{"formula": "α-quartz SiO2(0001) with 9.7 geminal silanols per nm²", "case": "reaction O-H* + WF6 → O-WF5* + HF (first ligand exchange), lateral cell size 1.44 nm²", "xc": "r2SCAN+rVV10", "calculated electronic gap of the thin slab model with its surface states prior to the reaction step [eV]": 6.46, "calculated band gap of the thin slab after the reaction step (surface states included, any gas-phase product removed) [eV]": 3.22}